r2SCAN meta-GGA run on trigonal Bi₂MnMgBa [P3̄m1] finished: E_f = -0.65 eV per atom
r2SCAN meta-GGA run on tetragonal CrMnF₄ [I4₁md] finished: E_f = -2.76 eV per atom
r2SCAN meta-GGA run on NaMoClF3 [Cc] finished: E_f = -2.33 eV per atom
HSE06 hybrid DFT run on LaBiAl2O6 [Imm2] finished: E_f = -2.75 eV per atom
r2SCAN meta-GGA run on tetragonal AlNaSiS₄ [I4̄] finished: E_f = -1.14 eV per atom
r2SCAN meta-GGA run on monoclinic VPa₂S₅ [C2/c] finished: E_f = -1.78 eV per atom
r2SCAN meta-GGA run on monoclinic TaTiNaO₅ [P2₁/m] finished: E_f = -2.99 eV per atom
r2SCAN meta-GGA run on tetragonal Mn₄NaHO₄ [I4̄] finished: E_f = -1.54 eV per atom
r2SCAN+U run on BaCo4O8 [R-3] finished: E_f = -1.34 eV per atom
r2SCANh run on tetragonal ZnLi₂O₂ [I4̄] finished: E_f = -1.83 eV per atom
r2SCAN meta-GGA run on tetragonal W₆Zr₂Hf [I4₁/amd] finished: E_f = -0.14 eV per atom
GGA-PBE run on orthorhombic BeLiKCl₄ [Ama2] finished: E_f = -1.77 eV per atom
r2SCAN+U run on Sr2U2O7 [Pm] finished: E_f = -3.50 eV per atom
r2SCAN+rVV10 run on BaCrBr4 [I4/mcm] finished: E_f = -1.71 eV per atom
r2SCAN meta-GGA run on tetragonal Ir₅NiSi₂ [I422] finished: E_f = -0.42 eV per atom
r2SCAN meta-GGA run on orthorhombic Cr₅Sr₄O₉ [Cmmm] finished: E_f = -2.45 eV per atom